Computed values

Q: What does DFT (r2SCAN) give for aluminum nitride (AlN) in P63mc, No. 186 (wurtzite phase, under pure shear stress on the (10-10) plane in the [0001] direction)?
A: The true stress in shear at 21% strain is 24.2 GPa and the true stress in shear at 24.5% strain is 27.4 GPa.

Task: estimate the DFT-PBEsol result for an ordered alloy with C substituting for 1 of 16 Si atoms in silicon (Si) in Fd-3m, No. 227 (F-43m Si15C cell, zero net charge, (111)[11-2] shear deformation with all other strains free to relax).
Answer: true stress in shear at 21% strain 5.89 GPa, true stress in shear at 24.5% strain 5.99 GPa and true stress in shear at 28% strain 5.84 GPa